DFT results

Within DFT-HSE06, the (100) facet of orthorhombic Zr2Co2Sn (Cmmm) (t_film = 7.7 Å) is found to have a calculated electronic band gap of 0.00 eV.
The (101) facet of tetragonal CaSc4Zn5 (P4/mmm) (t_film = 9.9 Å) was studied in DFT-HSE06, where its calculated electronic band gap equals 0.00 eV.